Calculated properties

We ran GW (G0W0 from r2SCAN) on Sr2CrN3 (P-1) and found that its calculated lowest direct bandgap is 1.73 eV, its quasiparticle weight at the valence band maximum is 0.71, its quasiparticle weight at the conduction band minimum is 0.74, its calculated Eg^SOC is 1.67 eV and its calculated lowest direct bandgap including spin-orbit interaction is 1.73 eV.
We ran DFT-HSE06 on Fe1 Na1 S3 Ti1 (P2_1/m) and found that its calculated lowest direct bandgap is 0.94 eV.
We ran DFT-HSE06 on F6 K2 Ni1 Rh1 (I4/mmm) and found that its calculated lowest direct bandgap is 2.98 eV.
When CsEuMnO3 (Cmcm) is calculated with DFT-HSE06, the calculated lowest direct bandgap is 1.66 eV.
When Br1 H1 I1 Pr1 (P-3m1) is calculated with DFT-HSE06 (remark: 4f levels left out), the calculated lowest direct bandgap is 4.19 eV, the calculated Eg^SOC is 3.86 eV and the calculated lowest direct bandgap including spin-orbit interaction is 4.01 eV.
We ran DFT-HSE06 on C14H12ClNO2S (P-1) and found that its calculated lowest direct bandgap is 4.09 eV and its calculated Eg^SOC is 3.97 eV.
We ran DFT-HSE06 on olivine NiPO4 and found that its calculated lowest direct bandgap is 0.18 eV.
We ran r2SCAN+U on Mn1 O5 Sr2 Ti1 (Ima2) and found that its calculated lowest direct bandgap is 1.24 eV.